Simulation summary

With r2SCAN+rVV10, we obtain for tetragonal HfO2 (P42/nmc) with cation sites 12.5% occupied by P and 3.12% vacant as charge compensation (stress-free, one quasi-random Hf27P4O64 cell) (remark: not checked against measurements; the tetragonal cell is distorted, and is tetragonal only on average) a Hill bulk modulus of 167 GPa and a Hill shear modulus of 49 GPa. With r2SCAN with HSE06 band edges, we obtain for a Ni_{Hf} center in monoclinic HfO2 [P21/c] (remark: less sure for a partly filled d or f shell; the host's gap may be too narrow; this method missed its lab check) a transition level above valence band (+2/0) of 0.71 eV, a transition level below conduction band (+2/0) of 4.97 eV, a transition level above valence band (0/-1) of 1.42 eV, a transition level below conduction band (0/-1) of 4.26 eV, a transition level above valence band (-1/-2) of 1.83 eV and a transition level below conduction band (-1/-2) of 3.86 eV. With HSE, we obtain for the (H_{i} + O_{i}) complex in monoclinic ZrO2 [P21/c] (charge 0, spin 1/2, about C1 symmetry, nucleus: Zr with 8 O at 2.06 to 2.31 Å, 2.2 Å from the atom with the most spin) (remark: this charge is never the stable one; the isotropic part is numerically unsure by about 3 MHz; the isotropic part lacks core polarization) a principal ⁹¹Zr hyperfine value (smallest in size) of 13.6 MHz, a principal ⁹¹Zr hyperfine value (middle in size) of 14.8 MHz and a principal ⁹¹Zr hyperfine value (largest in size) of 16.6 MHz. With transition-state theory on r2SCAN+rVV10, we obtain for the reaction N-H* + Ru(EtCp)(NC4H4) → N-Ru(EtCp)* + pyrrole (Ru(EtCp)(NC4H4) = (ethylcyclopentadienyl)(pyrrolyl)ruthenium) at a full inhibitor layer of acetic acid (bound by AcOH + NH2* → C2H3O2* + NH3; 4.3 per nm²) on amorphous Si3N4 with 4.3 NH2 and 4.3 NH per nm² (1.16 nm² cell, gas at 10 Pa) (remark: not checked against measurements; its edge-sharing tetrahedra may be unusually reactive; one patch of a glass that a learned potential made; the slab has a lower form; with estimated vibrations) a Arrhenius activation energy of the reaction from the adsorbed state (250 °C) of 2.11 eV, a log10 of the prefactor of the reaction from the adsorbed state in s⁻¹ (250 °C) of 12.2, a log10 of the rate constant of the reaction from the adsorbed state in s⁻¹ (250 °C) of -8.1, a log10 of the reverse rate constant in s⁻¹ (250 °C) of 7.9, a Arrhenius activation energy of desorption of the gaseous product (250 °C) of 1.05 eV and a log10 of the prefactor of desorption of the gaseous product in s⁻¹ (250 °C) of 18.7. With GGA-PBEsol, we obtain for the band of the symmetric Ru-C stretch of CH bonded to two C and Ru (one mode per cell) at the reacting site after the step O-H* + RuCp2 → O-Ru(C5H5)* + CpH on low-cristobalite SiO2(101) (single-silanol coverage: 4.9 nm⁻²) (1.6 nm² cell) (remark: the product may have lower forms) a mean length of the stretching bonds of 2.102 Å. With r²SCAN, we obtain for an In atom (bonded to 5 O; 2.72 Å from the defect) at interstitial H (charge -1; as a hydroxyl; nearest metals Zn at 2.5 Å, In at 2.7 Å, In at 2.7 Å, Ga at 2.9 Å and Ga at 3.6 Å) in InGaZnO4 (amorphous, low density, 4.75 g/cm³) (remark: such values missed their lab check, which had only other elements; a learned potential made the glass; it may ionize in a larger cell; metals trap two of the electrons, and in HSE06 such forms are almost never as stable as charge +1) a quadrupole coupling C_Q of ¹¹⁵In of -313 MHz and a field-gradient asymmetry η of 0.39. With GGA-PBEsol, we obtain for Zn migration by the vacancy mechanism in wurtzite AlN [P63mc] (path: the lowest for long-range travel within one plane, on Al's site, paired with a vacancy of Al, charge -4) (remark: the pair may not be bound; not checked against measurements) a migration barrier of 2.19 eV. Calculations on the oxidative addition reaction Rh(CH2CHCH2)(CO) + SiH4 → RhH(CH2CHCH2)(SiH3)(CO) in the gas phase with ωB97X-D3(BJ) (remark: the bond is only partly broken in the product) yield a reaction entropy at 298 K and 1 bar of -145.1 J/(mol K) and a zero-point contribution to the reaction enthalpy of 7.8 kJ/mol. Calculations on an In atom (bonded to 6 O at 2.06 to 2.57 Å) in amorphous oxide with a metal composition of In:Ga:Zn = 4:2:3 (defect-free, quenched sample 5) with HSE06 on r2SCAN geometries (remark: such values missed their lab check, which had only other elements; a learned potential made the glass) yield a quadrupole coupling C_Q of ¹¹⁵In of -200 MHz. Calculations on the gas-phase dissociation PhCN⁻ → Ph⁻ + CN (parent molecule: benzonitrile) with ωB97M-V//ωB97X-D3(BJ) (remark: not checked against measurements) yield a dissociation energy at 0 K of 4.99 eV. Calculations on C at the coincidence interface of Cu(111) with Si-terminated 3C-SiC(111) (one solute atom per 0.72 nm², matched at 13:9 surface cells, rotated by 13.9°, SiC strained by -1.4% and -1.4%) with RPBE (remark: the same calculation in r2SCAN missed its lab check; an idealized interface, with no sites tried inside the SiC; the conductor would break within itself first) yield a Rice-Wang change in the work of separation per solute atom (negative if embrittling) (solute on the Cu fracture surface) of 0.18 eV. Calculations on wurtzite AlN in which Be replaces 8.33% of the cations and O replaces 8.33% of the anions (stress-free, one quasi-random Al44Be4N44O4 cell, single domain) with r²SCAN (remark: not checked against measurements) yield a piezoelectric constant e33 of 1.54 C/m², a piezoelectric constant e31 of -0.39 C/m², a piezoelectric constant e15 of -0.23 C/m² and a piezoelectric constant e31,f of a clamped film of -0.79 C/m². Calculations on a Zn_{i} center in trigonal Te (with the pure elements as reservoirs) with rev-vdW-DF2 with HSE06 band edges (remark: an unsure finite-size correction; a lower state may be missing; not checked against measurements) yield a formation energy with Fermi level in mid gap of 0.54 eV and a most stable charge with Fermi level in mid gap of 2 e. With HSE, we obtain for an In_{B} center in Al7BN8 [Cm] (an ordered alloy, with the pure elements as reservoirs) (remark: not checked against measurements) a formation energy with Fermi level in mid gap of 0.55 eV, a most stable charge with Fermi level in mid gap of 0.00 e, a formation energy with Fermi level at valence band top (charge 0) of 0.55 eV and a formation energy with Fermi level at valence band top (charge -2) of 9.95 eV. With transition-state theory on r2SCAN+rVV10, we obtain for the reaction Si-C + H2O → Si-OH + H-C of one molecule with one Si-C bond in hybrid organosilica glass (SiCOH) with CH2 substituted for one in four bridging oxygens (simulation cell Si32C16O48H32) (at one 1.86 Å bond picked as typical, with the attacked Si bonded to 3 O and 1 C, and the leaving C to 2 H and 2 Si at angles of 106°, 109° and 117° to the bond) (remark: not checked against measurements; the glass is a bond-switching model; no tunnelling or back reaction) a log10 of the prefactor in s⁻¹ (including the zero-point term, 25 °C) of 14.0, a log10 of the rate constant in s⁻¹ (once the molecule is beside the bond, 400 °C) of -4.6, a log10 of the rate per bond in s⁻¹ (in equilibrium with the gas at 1 bar, 400 °C) of -8.8, a log10 of the prefactor in s⁻¹ (including the zero-point term, 400 °C) of 12.7, a log10 of the rate constant in s⁻¹ (once the molecule is beside the bond, 900 °C) of 2.4 and a log10 of the rate per bond in s⁻¹ (in equilibrium with the gas at 1 bar, 900 °C) of -2.7. Calculations on the product complex of the gas-phase reaction Al(CH3CH(CH3)O)(CH3)2 + Si(OCH3)(OSiH3)3 → Al(CH3O)(CH3)2 + Si(OSiH3)3(OCH(CH3)2) (singlet; second reactant: a molecular model of a methoxy group; surface modeled: silica) with ωB97X-D3(BJ) yield a Si-O distance (bond that the reaction forms) of 1.68 Å and a Si-O Mayer bond order (bond that the reaction forms) of 0.93. With LAK + Landauer transport, we obtain for P at the Σ9 (221)[1-10] symmetric tilt grain boundary in fcc Cu (substituting for Cu, 1.3 solute atoms per nm²) (remark: the same calculation in r2SCAN missed its lab check on pure metals' clean boundaries; may not be converged) a specific resistance added to the clean boundary's of 0.088 fΩ m², a specific resistance of 0.342 fΩ m², a mean electron reflection probability of 28.0 % and a Landauer conductance per area of 0.8188 ×10¹⁵ S/m². With transition-state theory on rev-vdW-DF2//r2SCAN+rVV10, we obtain for the reaction O-H* + RuCpEt(CO)2 → O-Ru(C5H5)(CO)2* + C2H6 (RuCpEt(CO)2 = dicarbonyl(cyclopentadienyl)(ethyl)ruthenium) on amorphous WO3, OH coverage 4.1 nm⁻² (native WOx model) (1.46 nm² cell, gas at 10 Pa) (remark: this method missed its lab check on sticking probabilities; a lower path may exist; one patch of a glass that a learned potential made) a Arrhenius activation energy of the reaction from the adsorbed state (250 °C) of 0.58 eV, a log10 of the rate constant of the reaction from the adsorbed state in s⁻¹ (250 °C) of 7.6, a log10 of the reverse rate constant in s⁻¹ (250 °C) of -3.9 and a log10 of the reaction probability per collision (250 °C) of -5.3. With RPBE//rev-vdW-DF2, we obtain for the reaction CHCCCHCHC* → CCHCHC* + CHC* on Rh(211) (remark: not checked against measurements) a reaction energy (each species adsorbed separately) of -0.48 eV. Calculations on an O vacancy with added S near the interface of amorphous SiO2 on amorphous InGaZnO4 (model 2) (5.7 Å into the amorphous SiO2 from interface 1) with HSE (remark: one site in one model) yield a net spin moment (charge state +1) of 1 μB, a length of the S atom's shortest bond, to Si (charge state +1) of 2.196 Å, an intrinsic atomic orbital (IAO) charge of the S atom (charge state +1) of 0.00 e and a largest Hirshfeld spin of one atom, on S (charge state +1) of 0.73 μB. Calculations on S replacing one Ni atom at a depth of 4.4 Å in Ni-terminated δ-Ni2Si(100) (axes b < a < c) with rev-vdW-DF2 yield a height of S above the clean surface's top atoms of -3.82 Å, a displacement of S from the lattice site of 0.61 Å, a distance from S to the nearest Ni of 2.22 Å, a distance from S to the nearest Si of 2.52 Å, a Bader charge of S of -0.64 e and a largest displacement of a host atom of 0.43 Å. Calculations on strontium-doped tetragonal Hf0.75Zr0.25O2 (space group P42/nmc) with Sr on 3.12% of its cation sites and compensating vacancies on 1.56% of its O sites (stress-free, one quasi-random Hf23Zr8SrO63 cell) with DFT-LDA (remark: not checked against measurements; the tetragonal cell is distorted, and is tetragonal only on average) yield a mean optical permittivity of 5.23. Calculations on the reaction Si-Si + H2O → Si-OH + H-Si of one molecule with one Si-Si bond in amorphous SiOₓ with x = 1.5 (modelled as Si44O66) (at one 2.41 Å bond picked for a low transition state, with the attacked Si bonded to 2 O and 2 Si, and the leaving Si to 4 Si at angles of 97°, 118° and 121° to the bond) with PBE0-D3(BJ) on r2SCAN+rVV10 geometries (remark: not checked against measurements; the glass is a bond-switching model) yield an energy of the molecule beside the bond before it reacts (relative to the free gas and the empty glass) of 0.03 eV. Calculations on the loss of one O atom from adsorbed HCHO to the W(110) surface, leaving CH2* and O* with harmonic transition-state theory on r2SCAN+rVV10//rev-vdW-DF2 (remark: the same calculation in rev-vdW-DF2 missed its lab check on barriers) yield a log10 of the forward rate constant in s⁻¹ (200 °C) of 9.9, a log10 of the forward rate constant in s⁻¹ (300 °C) of 10.5, a log10 of the forward rate constant in s⁻¹ (400 °C) of 10.9, a log10 of the backward rate constant in s⁻¹ (300 °C, per site at unit coverages) of -6.2 and a log10 of the reaction probability per collision from the gas (300 °C) of 0.0. Calculations on the gas-phase dissociative ionization e⁻ + Si(OH)3(OEt) → Si(OH)3 + OEt⁺ (rearranged) + 2 e⁻ with ωB97M-V//ωB97X-D3(BJ) (remark: not checked against measurements) yield a thermochemical threshold energy at 0 K of 11.58 eV. With r2SCAN+rVV10, we obtain for Zr-substituted rutile TiO2 (1 Zr_Ti per 8-f.u. cell) ((110) film clamped to the lattice of MoO2, space group Cm) (remark: not checked against measurements; for one orientation of the dopants) an effective coordination number of Zr of 5.8, a largest displacement of Zr from its ideal site of 0.11 Å and a largest displacement of O from its ideal site of 0.14 Å. Calculations on O interstitial in an amorphous In-Ga mixed oxide (In:Ga = 1:5 by moles of metal) (at a site where it rests at charge 0 as a peroxide ion, with O bonded to Ga at 1.91 Å, Ga at 2.07 Å, and O bonded to Ga at 1.98 Å, Ga at 2.29 Å) with HSE (remark: a learned potential made the glass; not checked against measurements, and a related check on crystals missed; one site in one model) yield a transition level above valence band (0/-2) of 2.07 eV. Calculations on gaseous Mo(CH3CH(CH3)O)Cl3 with PBE0-D3(BJ)//ωB97X-D3(BJ) (remark: the singlet is spin-contaminated, so the true gap may be twice this) yield an energy of the singlet relative to the triplet of 34.5 kJ/mol. Calculations on a V_{Ga} center in cubic GaP (in its lowest form at each charge) with HSE (remark: not checked against measurements) yield a transition level above valence band (-2/-3) of 1.12 eV, a pressure coefficient of the transition level's height above the valence band (-2/-3) of -8 meV/GPa and a pressure coefficient of the transition level's depth below the conduction band (-2/-3) of -12 meV/GPa. Calculations on gaseous HNsBu2 (name: di-sec-butylamine) with ωB97M-V//ωB97X-D3(BJ) yield a change in the cation's energy on relaxing from the neutral's geometry of -0.65 eV. With HSE06 ΔSCF on r2SCAN+rVV10 geometries, we obtain for a C atom (in C5H3F6O2; bonded to 2 C and O) of reacted hexafluoroacetylacetone (enol) (turned into C5H3F6O2 (with H from the slab, on Si)) on Si(100)-(2×1):H with H–Si–Si–H dimers (coverage 0.85 per nm²) (remark: its lab check passed, but had no case like this; other products may be lower) a core-level C 1s binding energy (from the vacuum level of the adsorbate-free surface, calibrated to one measured line) of 291.73 eV. With r²SCAN, we obtain for TaC (100) [Fm-3m] (15.6 Å slab, relaxed in the 1×1 cell, cut between atomic planes 2.23 Å apart, with Ta and C outermost on both sides, for the C atom 2.24 Å below the outermost atom) an outward displacement from the bulk site of 0.03 Å, a lateral displacement from the bulk site of 0.00 Å, a Bader charge of -1.95 e and a shortest C-Ta distance of 2.05 Å.